Calculated properties

r²SCAN predicts that Ba2LaCu3O7 (space group P4mm, no. 99) has an ωp of 1.53 eV, an rms electron group velocity at EF of 3.60 ×10⁵ m/s, a λ × ρ0 of 79.0 ×10⁻¹⁶ Ω m², a minimum plasma frequency of 0.04 eV, a max. plasma freq. of 1.87 eV and a resistivity × MFP along the best axis of 52.7 ×10⁻¹⁶ Ω m². r²SCAN predicts that Ca3IrIn3Ge2 (space group P-62m, no. 189) has an ωp of 3.42 eV, an rms electron group velocity at EF of 3.93 ×10⁵ m/s, a λ × ρ0 of 19.8 ×10⁻¹⁶ Ω m², a minimum plasma frequency of 3.22 eV, a max. plasma freq. of 3.52 eV and a resistivity × MFP along the best axis of 19.1 ×10⁻¹⁶ Ω m². r²SCAN predicts that TiAl28 (space group I-43m, no. 217) has an ωp of 4.90 eV, an rms electron group velocity at EF of 5.56 ×10⁵ m/s and a λ × ρ0 of 12.6 ×10⁻¹⁶ Ω m². r²SCAN gives ZrFeAl5 (space group P4/mmm, no. 123) an ωp of 3.51 eV, an rms electron group velocity at EF of 4.25 ×10⁵ m/s, a λ × ρ0 of 18.4 ×10⁻¹⁶ Ω m², a minimum plasma frequency of 3.19 eV, a max. plasma freq. of 3.66 eV and a resistivity × MFP along the best axis of 17.0 ×10⁻¹⁶ Ω m². r²SCAN gives Sr2Zn3In4Al (space group P-4m2) an ωp of 5.06 eV, an rms electron group velocity at EF of 8.53 ×10⁵ m/s, a λ × ρ0 of 17.3 ×10⁻¹⁶ Ω m², a minimum plasma frequency of 3.78 eV, a max. plasma freq. of 5.59 eV and a resistivity × MFP along the best axis of 14.8 ×10⁻¹⁶ Ω m². r²SCAN predicts that LaY2In6 (space group P6/mmm) has an ωp of 3.95 eV, an rms electron group velocity at EF of 5.29 ×10⁵ m/s, a λ × ρ0 of 19.3 ×10⁻¹⁶ Ω m², a minimum plasma frequency of 3.42 eV, a max. plasma freq. of 4.85 eV and a resistivity × MFP along the best axis of 13.4 ×10⁻¹⁶ Ω m². r²SCAN gives CuZn (space group C2/m, no. 12) an ωp of 8.91 eV, an rms electron group velocity at EF of 12.4 ×10⁵ m/s, a λ × ρ0 of 7.95 ×10⁻¹⁶ Ω m², a minimum plasma frequency of 8.78 eV, a max. plasma freq. of 9.00 eV and a resistivity × MFP along the best axis of 7.69 ×10⁻¹⁶ Ω m². r²SCAN predicts that Y3Mg3AgZn2 (space group P-62m, no. 189) has an ωp of 3.54 eV, an rms electron group velocity at EF of 3.80 ×10⁵ m/s, a λ × ρ0 of 15.7 ×10⁻¹⁶ Ω m², a minimum plasma frequency of 2.73 eV, a max. plasma freq. of 4.77 eV and a resistivity × MFP along the best axis of 8.91 ×10⁻¹⁶ Ω m². r²SCAN predicts that Ca2Cu3Ga6 (space group P-62m, no. 189) has an ωp of 4.07 eV, an rms electron group velocity at EF of 6.15 ×10⁵ m/s, a λ × ρ0 of 19.7 ×10⁻¹⁶ Ω m², a minimum plasma frequency of 3.26 eV, a max. plasma freq. of 5.34 eV and a resistivity × MFP along the best axis of 11.2 ×10⁻¹⁶ Ω m². r²SCAN predicts that NbPd2Pt5 (space group I4/mmm, no. 139) has an ωp of 3.54 eV, an rms electron group velocity at EF of 2.63 ×10⁵ m/s, a λ × ρ0 of 12.9 ×10⁻¹⁶ Ω m², a minimum plasma frequency of 2.65 eV, a max. plasma freq. of 3.91 eV and a resistivity × MFP along the best axis of 11.1 ×10⁻¹⁶ Ω m². r²SCAN predicts that TbNiGa4 (space group Cmcm, no. 63) has an ωp of 4.77 eV, an rms electron group velocity at EF of 6.98 ×10⁵ m/s, a λ × ρ0 of 16.3 ×10⁻¹⁶ Ω m², a minimum plasma frequency of 3.58 eV, a max. plasma freq. of 5.45 eV and a resistivity × MFP along the best axis of 13.2 ×10⁻¹⁶ Ω m². r²SCAN predicts that TiFe2B4 (space group Immm, no. 71) has an ωp of 3.80 eV, an rms electron group velocity at EF of 3.74 ×10⁵ m/s, a λ × ρ0 of 13.5 ×10⁻¹⁶ Ω m², a minimum plasma frequency of 3.61 eV, a max. plasma freq. of 4.11 eV and a resistivity × MFP along the best axis of 11.4 ×10⁻¹⁶ Ω m². r²SCAN predicts that V12Rh3Ir (space group Pmmm, no. 47) has an ωp of 3.64 eV, an rms electron group velocity at EF of 3.79 ×10⁵ m/s, a λ × ρ0 of 14.7 ×10⁻¹⁶ Ω m², a minimum plasma frequency of 3.42 eV, a max. plasma freq. of 3.75 eV and a resistivity × MFP along the best axis of 13.9 ×10⁻¹⁶ Ω m². r²SCAN gives W3P (space group I-42m, no. 121) an ωp of 2.86 eV, an rms electron group velocity at EF of 2.82 ×10⁵ m/s, a λ × ρ0 of 18.3 ×10⁻¹⁶ Ω m², a minimum plasma frequency of 2.67 eV, a max. plasma freq. of 3.21 eV and a resistivity × MFP along the best axis of 14.1 ×10⁻¹⁶ Ω m². r²SCAN gives Ba3ScIr2O9 (space group P-3m1, no. 164) an ωp of 1.24 eV, an rms electron group velocity at EF of 1.94 ×10⁵ m/s, a λ × ρ0 of 67.8 ×10⁻¹⁶ Ω m², a minimum plasma frequency of 1.06 eV, a max. plasma freq. of 1.32 eV and a resistivity × MFP along the best axis of 63.7 ×10⁻¹⁶ Ω m². r²SCAN predicts that Pt2ZrAl (space group P63/mmc, no. 194) has an ωp of 4.16 eV, an rms electron group velocity at EF of 4.37 ×10⁵ m/s, a λ × ρ0 of 14.2 ×10⁻¹⁶ Ω m², a minimum plasma frequency of 3.25 eV, a max. plasma freq. of 4.55 eV and a resistivity × MFP along the best axis of 12.2 ×10⁻¹⁶ Ω m². r²SCAN gives Mg2Cu3Ga2 (space group C2/m) an ωp of 5.87 eV, an rms electron group velocity at EF of 9.28 ×10⁵ m/s, a λ × ρ0 of 14.0 ×10⁻¹⁶ Ω m², a minimum plasma frequency of 4.41 eV, a max. plasma freq. of 7.06 eV and a resistivity × MFP along the best axis of 10.6 ×10⁻¹⁶ Ω m². r²SCAN gives Eu2RhAl4Ge2 (space group I4/mmm) an ωp of 2.61 eV, an rms electron group velocity at EF of 3.24 ×10⁵ m/s, a λ × ρ0 of 25.7 ×10⁻¹⁶ Ω m², a minimum plasma frequency of 0.95 eV, a max. plasma freq. of 3.12 eV and a resistivity × MFP along the best axis of 18.0 ×10⁻¹⁶ Ω m². r²SCAN gives Sc5Ni9Si7 (space group P-6, no. 174) an ωp of 1.32 eV, an rms electron group velocity at EF of 1.64 ×10⁵ m/s, a λ × ρ0 of 50.3 ×10⁻¹⁶ Ω m², a minimum plasma frequency of 1.20 eV, a max. plasma freq. of 1.53 eV and a resistivity × MFP along the best axis of 36.8 ×10⁻¹⁶ Ω m². r²SCAN gives Co4Ni3 (space group P63/m, no. 176) an ωp of 5.93 eV, an rms electron group velocity at EF of 4.42 ×10⁵ m/s, a λ × ρ0 of 10.0 ×10⁻¹⁶ Ω m², a minimum plasma frequency of 5.88 eV, a max. plasma freq. of 5.96 eV and a resistivity × MFP along the best axis of 9.87 ×10⁻¹⁶ Ω m². r²SCAN predicts that Pd2PtCu (space group Cmmm, no. 65) has an ωp of 6.79 eV, an rms electron group velocity at EF of 5.17 ×10⁵ m/s, a λ × ρ0 of 6.20 ×10⁻¹⁶ Ω m², a minimum plasma frequency of 6.30 eV, a max. plasma freq. of 7.59 eV and a resistivity × MFP along the best axis of 5.17 ×10⁻¹⁶ Ω m². r²SCAN predicts that ScMgCuAg (space group F-43m, no. 216) has an ωp of 5.73 eV, an rms electron group velocity at EF of 6.12 ×10⁵ m/s and a λ × ρ0 of 9.65 ×10⁻¹⁶ Ω m². r²SCAN predicts that ZrCu2P2 (space group Cmcm, no. 63) has an ωp of 3.88 eV, an rms electron group velocity at EF of 5.61 ×10⁵ m/s, a λ × ρ0 of 20.3 ×10⁻¹⁶ Ω m², a minimum plasma frequency of 2.43 eV, a max. plasma freq. of 4.84 eV and a resistivity × MFP along the best axis of 13.2 ×10⁻¹⁶ Ω m². r²SCAN gives Sr2PtIrN2 (space group Pmmm, no. 47) an ωp of 5.17 eV, an rms electron group velocity at EF of 8.20 ×10⁵ m/s, a λ × ρ0 of 15.5 ×10⁻¹⁶ Ω m², a minimum plasma frequency of 1.39 eV, a max. plasma freq. of 6.50 eV and a resistivity × MFP along the best axis of 10.7 ×10⁻¹⁶ Ω m². r²SCAN gives Y4Rh2Au (space group R-3m, no. 166) an ωp of 4.01 eV, an rms electron group velocity at EF of 5.07 ×10⁵ m/s, a λ × ρ0 of 16.1 ×10⁻¹⁶ Ω m², a minimum plasma frequency of 3.80 eV, a max. plasma freq. of 4.11 eV and a resistivity × MFP along the best axis of 15.4 ×10⁻¹⁶ Ω m². r²SCAN gives Ca2AlGe2 (space group P4/mbm) an ωp of 3.61 eV, an rms electron group velocity at EF of 5.20 ×10⁵ m/s, a λ × ρ0 of 21.5 ×10⁻¹⁶ Ω m², a minimum plasma frequency of 3.23 eV, a max. plasma freq. of 3.78 eV and a resistivity × MFP along the best axis of 20.5 ×10⁻¹⁶ Ω m². r²SCAN gives LaY2Pt2AgIn3 (space group Amm2, no. 38) an ωp of 3.52 eV, an rms electron group velocity at EF of 4.85 ×10⁵ m/s, a λ × ρ0 of 21.4 ×10⁻¹⁶ Ω m², a minimum plasma frequency of 2.37 eV, a max. plasma freq. of 4.99 eV and a resistivity × MFP along the best axis of 11.2 ×10⁻¹⁶ Ω m². r²SCAN predicts that La2ZnIn (space group P4/mmm, no. 123) has an ωp of 3.28 eV, an rms electron group velocity at EF of 3.83 ×10⁵ m/s, a λ × ρ0 of 21.7 ×10⁻¹⁶ Ω m², a minimum plasma frequency of 3.16 eV, a max. plasma freq. of 3.50 eV and a resistivity × MFP along the best axis of 19.8 ×10⁻¹⁶ Ω m². r²SCAN predicts that Pd3AuGa4 (space group R3, no. 146) has an ωp of 4.92 eV, an rms electron group velocity at EF of 9.06 ×10⁵ m/s, a λ × ρ0 of 19.1 ×10⁻¹⁶ Ω m², a minimum plasma frequency of 4.82 eV, a max. plasma freq. of 4.98 eV and a resistivity × MFP along the best axis of 18.8 ×10⁻¹⁶ Ω m². r²SCAN predicts that Sc3IrGa3Ge2 (space group P-62m, no. 189) has an ωp of 2.86 eV, an rms electron group velocity at EF of 4.71 ×10⁵ m/s, a λ × ρ0 of 29.3 ×10⁻¹⁶ Ω m², a minimum plasma frequency of 2.75 eV, a max. plasma freq. of 3.06 eV and a resistivity × MFP along the best axis of 21.7 ×10⁻¹⁶ Ω m². r²SCAN predicts that Mg6PtAg5 (space group Cmmm, no. 65) has an ωp of 7.25 eV, an rms electron group velocity at EF of 11.2 ×10⁵ m/s, a λ × ρ0 of 10.9 ×10⁻¹⁶ Ω m², a minimum plasma frequency of 6.95 eV, a max. plasma freq. of 7.52 eV and a resistivity × MFP along the best axis of 10.1 ×10⁻¹⁶ Ω m². r²SCAN gives Ni7InSb2 (space group I4/mmm, no. 139) an ωp of 4.13 eV, an rms electron group velocity at EF of 4.39 ×10⁵ m/s, a λ × ρ0 of 14.2 ×10⁻¹⁶ Ω m², a minimum plasma frequency of 3.84 eV, a max. plasma freq. of 4.66 eV and a resistivity × MFP along the best axis of 11.5 ×10⁻¹⁶ Ω m².